DFT results

When tetragonal BaCu2As2 [I4/mmm, tetragonal] is calculated with r2SCAN+rVV10, the shear modulus μ is 31 GPa and the Young's modulus of elasticity is 81 GPa.